DFT results

DFT-LDA run on rutile cell of 16 TiO2 formula units with 2 Ti replaced with La and 1 O atom removed, lowest in energy of the configurations sampled, zero-stress P1 structure, undistorted rutile axes a ≤ b, monodomain at 0 K with strain held fixed (remark: the same calculation in r2SCAN+rVV10 missed its lab check; the rutile cell is partly reconstructed; the rutile cell can't hold a distortion that may lower it; the cell is polar, so this may be a frozen ferroelectric's response; undoped rutile TiO2 comes out much too soft) finished: static κ along the b axis = 61.1